DFT results

formula, case, functional, remark, result
amorphous indium gallium zinc oxide with an atomic ratio of In:Ga:Zn = 3:1:2, "Ga atom (bonded to 4 O at 1.81 to 1.88 Å) (the lower in coupling of 2 such), defect-free, melt-quenched sample 7", r2SCAN with semicore states, such values missed their lab check; a learned potential made the glass, C_Q (e²qQ/h) of ⁷¹Ga 12.8 MHz
amorphous InGaO_x (In/Ga = 3/1), "Ga atom (bonded to 4 O; 3.39 Å from the defect) at an O vacancy holding one H (charge +1; as H on metal; the missing O was bonded to 3 In and 1 Ga; nearest metals Ga at 1.7 Å, In at 2.2 Å, In at 2.5 Å, Ga at 3.3 Å and In at 3.4 Å)", r2SCAN, such values missed their lab check; a learned potential made the glass, C_Q (e²qQ/h) of ⁷¹Ga 20.8 MHz; quadrupolar asymmetry parameter ηQ 0.37